Calculated properties

PBEsol on HSE06 geometries predicts that a defect pair of a N atom occupying an O lattice site and a H interstitial (N_O–H_i) in ferroelectric orthorhombic HfO2 (q = -1, S = 1/2, 3-fold coordinated O site with a mean Hf–O distance of 2.10 Å, approximate C1 symmetry) (remark: this charge is never the stable one; the electron may be partly the host's own) has a net unpaired spin on all hydrogen atoms combined of 0.01 electrons, a net unpaired spin on all hafnium atoms combined of 0.64 electrons, a net unpaired spin on all nitrogen atoms combined of 0.00 electrons and a net unpaired spin on all oxygen atoms combined of 0.35 electrons. DD-PBE0 on HSE06 geometries predicts that Zr on Y's site next to interstitial H in cubic Y2O3 (Ia-3) (charge -1, spin 1/2, on the Y site with 6 O at a mean 2.28 Å, about C1 symmetry) has a net unpaired spin on all hydrogen atoms combined of 0.00 electrons, a net unpaired spin on all oxygen atoms combined of 0.36 electrons, a net unpaired spin on all yttrium atoms combined of 0.21 electrons and a net unpaired spin on all zirconium atoms combined of 0.43 electrons. DD-PBE0 on HSE06 geometries predicts that a defect pair of a Sr atom occupying a La lattice site and a H interstitial (Sr_La–H_i) in hexagonal La2O3 (P-3m1) (spin-1/2 center with charge -1, near-Cs symmetry) (remark: this charge is never the stable one) has a net unpaired spin on all hydrogen atoms combined of 0.65 electrons, a net unpaired spin on all lanthanum atoms combined of 0.01 electrons, a net unpaired spin on all oxygen atoms combined of 0.35 electrons and a net unpaired spin on all strontium atoms combined of 0.00 electrons. PBEsol on HSE06 geometries predicts that a defect pair of a H interstitial and a H interstitial (H_i–H_i) in zircon-type ZrSiO4 (q = -1, S = 1/2, approximately C1 symmetry) (remark: this charge is never the stable one) has a net unpaired spin on all hydrogen atoms combined of 0.09 electrons, a net unpaired spin on all oxygen atoms combined of 0.17 electrons, a net unpaired spin on all silicon atoms combined of 0.03 electrons and a net unpaired spin on all zirconium atoms combined of 0.71 electrons.